DFT results

* HgSnBiAs [I212121]: GGA-PBEsol density of states within about 0.4 eV of the Fermi level 0.226 states/eV per atom, energy of mixing from HgSnAs2 and HgSnBi2 in the I-42d structure 27.00 meV/atom
* Se2Ti3 [#139]: rMS-RPBEl density of states within about 0.4 eV of the Fermi level 0.549 states/eV per atom